Calculated properties

* STO (SrTiO$_{3}$) (P4mm), at 10 GPa: DFT (PBEsol) (remark: doubtful) minimum distance from Sr to its nearest neighbors 2.710 Å